Simulation summary

Compound & Functional & Remark & Transition-state energy relative to the adsorbed reactant [eV] \\
\hline
cleavage of fluorine from surface-bound CF3CCHC(CF3)O, with CF3CCHC(CF2)O and F both staying adsorbed, on θ-CuAl2(001) terminated by aluminum & optB88-vdW//rev-vdW-DF2 & the same calculation in rev-vdW-DF2 missed its lab check; the surface itself rearranges & 0.40 \\